First-principles data

Q: What does PET-MAD-S 1.6 (machine-learned potential) give for Ti2MoAu (space group P4/mmm) (remark: without LO-TO splitting)?
A: The highest zone-center phonon is 296 cm⁻¹.

Q: What does DFT-LDA give for rhombohedral Al5As4In2P3 (space group R3m) (-4.5% uniaxial strain parallel to [0001])?
A: The energy relative to the unstrained cell is 18.93 meV/atom and the uniaxial stress, positive in tension is -5.838 GPa.